Calculated properties

reduced-density amorphous InGaZnO<sub>4</sub> (ρ = 5.24 g cm⁻³), Zn atom (bonded to 5 O; 3.54 Å from the defect) at an O vacancy holding two H (charge 0; as two H on metals; the missing O was bonded to 2 Ga and 2 Zn; nearest metals Ga at 1.8 Å, Zn at 2.1 Å, Ga at 2.7 Å, Zn at 2.7 Å and Zn at 3.6 Å) | HSE06 on r2SCAN geometries (remark: such values missed their lab check; a learned potential made the glass; includes a lasting rearrangement of the glass) | nuclear quadrupole coupling constant C_Q of ⁶⁷Zn 20.3 MHz